* MoSSe (P$\bar{3}$m1), nanosheet, 1-layer: PBE+D3(BJ) (remark: doubtful) conduction band minimum below the vacuum level 3.6 eV
* CaBe$_{2}$Ge$_{2}$ (Cmme), Al at the Ge position (Al$_{Ge}$) (4-fold site), 1/12 substitution: PET-MAD-S 1.6 (machine-learned potential) ΔE$_{sub}$ 0.0 eV